Computed values

Formula, Space group, System, Functional, Remark, Result
w-AlN, -, "defect pair of a Hf-for-Al substitution and a Hf-for-Al substitution (Hf_{Al}–Hf_{Al}), charge -1, spin 1/2, about Cs symmetry, nucleus: Al with 4 N at 1.85 to 1.91 Å, 3.34 Å from the atom with the most spin, mean of 2 alike", HSE06, -, integrated spin magnetization in the atom's Voronoi volume 0.003 electrons; atomic p spin population ρ_p (PAW sphere) 0.001 electrons
the reaction Ru(C2H5)Cp(CO)2* → Ru(C2H5)(CO)2* + (Cp)* on Ru(0001) precovered with 5.0 C2H5 per nm², -, 1.59 nm² cell, rev-vdW-DF2, "this method missed its lab check on clean surfaces' barriers; the layer rearranges into a higher form than its reference, and a lower one may exist; the search may have missed a lower arrangement of the layer; only an estimate, as no saddle converged", E_a from the adsorbed reactant 1.91 eV; transition-state energy relative to the gas-phase reactant 0.77 eV
amorphous In-Ga mixed oxide with a molar In-to-Ga ratio of 2:1, -, "O atom (bonded to 3 In and 1 Ga at 2.00 to 2.17 Å), defect-free, quenched sample 5", HSE06 on r²SCAN geometries, "such values missed their lab check; a learned potential made the glass; the sign means little, as η is near 1", nuclear quadrupole coupling constant C_Q of ¹⁷O 2.19 MHz
monoclinic HfO2, P21/c, "S on O's site next to Ti on Hf's site, charge -1, spin 1/2, on the O site with 3 Hf at a mean 2.08 Å, about C1 symmetry, nucleus: Hf with 6 O at 2.04 to 2.29 Å and 1 S at 2.49 Å, 3.95 Å from the atom with the most spin", DD-PBE0 on HSE06 geometries, -, integrated spin magnetization in the atom's Voronoi volume 0.008 electrons
bare Cu(111), -, "one impact of a neutral 25 eV Ar atom, incident along the normal, on a line that passes 1.39 Å from Cu at the top and 1.43 Å from Cu at the top, slab at 0 K, depths below the host's highest atom, negative above it", r²SCAN molecular dynamics, "one trajectory, not a mean", slab kinetic energy at 528 fs 3.42 eV
reaction Si2H6* → 2 SiH3* on Ni/Si-terminated NiSi(111) precovered with 1.9 dmap per nm², -, "1.54 nm² cell, dmap: 1-dimethylamino-2-propoxide", harmonic transition-state theory on r²SCAN+rVV10//rev-vdW-DF2, the same calculation in rev-vdW-DF2 missed its lab check on clean surfaces' barriers; an adsorbed state may be short-lived; the layer has a lower arrangement that the search missed, "200 °C forward rate constant, log10(k/s⁻¹) 8.1; 300 °C forward rate constant, log10(k/s⁻¹) 8.8; 400 °C forward rate constant, log10(k/s⁻¹) 9.3"
"near-interfacial V_O defect with one H atom added, a-SiO2 on a-InGaZnO4", -, 3.1 Å into the amorphous InGaZnO4 from interface 2, r²SCAN, one site in one model; the glass itself may hold the carrier; the passivant doesn't stay bonded at the defect; an unsure charge correction; its depth differs with its charge; the same calculation in HSE06 missed its lab check, defect level (+3/+1) above E_V of a-InGaZnO4 1.39 eV
interstitial hydrogen near the interface of an Al2O3 layer on In-terminated InP(001), -, "0.3 Å into the InP from interface 2, the lower cation-terminated (001) face of InP against Al2O3, bonded to 1 O at charge +1, bonded to 1 O at charge -1, Fermi level at the VBM of InP, against H2 molecules", HSE06, one site in one model; includes a wider rearrangement of the stack; not checked against measurements, E_f (q = +1) -1.52 eV
Ni at the Σ3 (112)[1-10] symmetric tilt grain boundary in fcc Rh, -, "substituting for Rh, 5.65 solute atoms per nm²", LDA + Landauer transport, the same calculation in r2SCAN missed its lab check on pure metals' clean boundaries; the functionals differ widely on the added resistance; what a magnetic solute adds depends strongly on the functional; the functionals differ on the solute's moment; may not be converged; its magnetic state is unsure, change in specific resistance relative to the clean grain boundary -0.013 fΩ m²; area-normalized resistance 0.371 fΩ m²; mean reflection coefficient for electrons 46.0 %; Landauer conductance per unit cross-sectional area 1.242 ×10¹⁵ S/m²
freestanding (101)-oriented tetragonal ZrO2 (P42/nmc) thin film with a thickness of 6 cation layers, -, "indexed on a 3.6 × 3.6 × 5.2 Å cell, bare, doped with 2 In for Zr and 1 O vacancy per 45 Å² cell, dopants in the outermost cation layer", r²SCAN+rVV10, not checked against measurements, "average bond-vector distortion on doping, cation layer 1 counted from the dopant side 0.53 Å; average bond-vector distortion on doping, cation layer 2 counted from the dopant side 0.26 Å; average bond-vector distortion on doping, cation layer 3 counted from the dopant side 0.08 Å; average bond-vector distortion on doping, cation layer 4 counted from the dopant side 0.02 Å; average bond-vector distortion on doping, cation layer 5 counted from the dopant side 0.01 Å; average bond-vector distortion on doping, cation layer 6 counted from the dopant side 0.01 Å"
one O atom on freestanding h-BN monolayer with a Stone–Thrower–Wales defect, -, "the relaxed defect's two sides differ, and one is called the upper, where it lands from above", HSE06-D3(BJ) on r²SCAN+rVV10 geometries, the atom heals the defect, calculated E_gap(Γ) for a sheet supercell of 72 atoms 5.15 eV
Ta, Im-3m, Zn migration by the interstitial mechanism, optB86b-vdW on r²SCAN geometries, not checked against measurements, dissolution energy of Zn at the rate-limiting saddle point (reference: bulk zinc) 4.27 eV
MoF5–F bond-breaking step MoF6* → MoF5* + F* on Si-terminated Mo3Si(110) with 3.0 N(CH3)2 nm⁻² preadsorbed, -, 1.35 nm² cell, optB88-vdW//rev-vdW-DF2, "the same calculation in rev-vdW-DF2 missed its lab check on clean surfaces' barriers; the layer rearranges into a higher form than its reference, and a lower one may exist", "E_a from the adsorbed reactant 0.61 eV; transition-state destabilisation relative to the clean surface, both energies referenced to the gas (positive = less stable) -0.08 eV"
Al(CH3)3(a) → Al(CH3)2(a) + CH3(a) on bromine-precovered molybdenum (321) at 6.3 Br nm⁻², -, 1.11 nm² cell, optB88-vdW//rev-vdW-DF2, the same calculation in rev-vdW-DF2 missed its lab check on clean surfaces' barriers; an adsorbed state may be short-lived, E_a from the adsorbed reactant 0.19 eV
diamond cubic Si, #227, "defect pair of a substitutional Au atom and a substitutional In atom (Au_{Si}–In_{Si}), charge -1, spin 1/2, about Cs symmetry, nucleus: Si with 4 Si at 2.32 to 2.36 Å, 4.7 Å from the atom with the most spin, mean of 2 alike", DD-PBE0 on HSE06 geometries, -, integrated spin magnetization in the atom's Voronoi volume 0.016 electrons
substitutional Sb on a threefold-coordinated C site with three Si neighbors near the 4H-SiC/SiO2 interface (polar faces), -, "1.0 Å into the 4H-SiC from interface 2, the C face, (000-1), of 4H-SiC against SiO2", HSE06, one site in one model; shallow levels aren't counted; its depth differs with its charge, stable charge state at the VBM of 4H-SiC 1 e; stable charge q for a Fermi energy at the 4H-SiC conduction-band edge 0.00 e
cubic GaP, -, "defect pair of a Cd-for-Ga substitution and a H interstitial (Cd_{Ga}–H_{i}), in its lowest form at each charge", HSE06, the pair may not be bound; not checked against measurements, "lowest principal value of the force dipole tensor at defect charge q = -2, Fermi level at the top of the valence band (positive when it dilates the crystal) 5.4 eV; intermediate principal value of the force dipole tensor (elastic dipole, positive for dilation of the crystal) in the -2 charge state, E_F at the valence band top 7.5 eV; largest principal elastic dipole component, q = -2, Fermi level referenced to and set at the VBM (positive sign for lattice dilation) 7.6 eV"
bare rutile SnO2(110), -, "ligand transfer O* + COCl2 → O-COCl* + Cl*, which hands Cl to a top Sn atom (originally bonded to 5 O), 1.29 nm² cell", HSE06-D3(BJ)//r²SCAN+rVV10, not checked against measurements; sensitive to the slab's thickness, "adsorption energy of the unreacted molecule (negative = exothermic) -1.29 eV; energy of the product relative to the separated reactants -2.98 eV; best-site reaction energy, ΔE_r, with the separated reactants as the zero of energy -3.12 eV"
N1 Zr1, #225, "Fe-for-N substitution (Fe_{N}), rich limits set by the pure elements or spontaneous vacancies, ignoring other compounds", r²SCAN, not checked against measurements, "defect formation energy of dissolved Fe, Zr-rich chemical potentials, bulk Fe reference 3.03 eV; defect formation energy of dissolved Fe, N-rich chemical potentials, bulk Fe reference 5.24 eV"
alpha-Al2O3, -, "defect pair of a Mg-for-Al substitution and a Zn-for-Al substitution (Mg_{Al}–Zn_{Al}), charge 0, spin 1, about C1 symmetry, nucleus: Zn with 6 O at 1.92 to 2.24 Å, part of the defect, 2.24 Å from the atom with the most spin", PBEsol on HSE06 geometries, -, integrated spin magnetization in the atom's Voronoi volume 0.180 electrons
bare monoclinic ZrO2(-111), -, "surface Zr atom (bonded to 6 O, and to C of the adsorbate; 0.9 Å below the adsorbate-free surface's top heavy atom) beside intact adsorbed GaEt3, coverage 0.75 per nm²", r²SCAN ΔSCF on r²SCAN+rVV10 geometries, "its lab check passed, but had no case like this; its calibration, in a metal, may not carry over; less sure for a transition metal in a compound", "Zr 3d5/2 BE (vs. E_vac of the adsorbate-free surface, one-point calibration to experiment) 186.75 eV"
CH3CH(CH3)NC(CH3)NC(CH3)CH3(a) → CH3CH(CH2)NC(CH3)NC(CH3)CH3(a) + H(a) on the Al-terminated (100) face of NiAl, -, -, RPBE//rev-vdW-DF2, not checked against measurements, "reaction energy E_rxn, non-interacting separate adsorbates -0.34 eV"
bare GaAs(110), -, "F atom (bonded to Ga of the surface; F-surface Ga 1.77 Å) of reacted NF3 (split into FN (on As and Ga) and 2 × F (on Ga)), coverage 0.74 per nm²", HSE06 ΔSCF on r²SCAN+rVV10 geometries, not checked against measurements; other products may be lower, F 1s core-level shift (CLS) from the line of F bound to N in gas-phase NF3 -6.93 eV
wurtzite GaN, P63mc, "Al on Ga's site next to Fe on Ga's site, charge 0, spin 5/2, about C1 symmetry, nucleus: Ga with 4 N at 1.94 to 1.95 Å, 3.18 Å from the atom with the most spin, the higher in isotropic coupling's size of 2 such", HSE06, -, ⁶⁹Ga quadrupole coupling constant -2.26 MHz; EFG asymmetry parameter η 0.76; integrated spin magnetization in the atom's Voronoi volume 0.009 electrons; net s-electron spin within the atom's projector augmented-wave sphere 0.002 electrons; atomic p spin population ρ_p (PAW sphere) 0.004 electrons; atomic d spin population ρ_d (PAW sphere) 0.004 electrons